First-principles data

Compound & Symmetry & System & Theory & Ionization potential [eV] \\
\hline
AlBP2 & Pmn21 & (100) surface, 15.5 Å film & PBEsol & 5.07 \\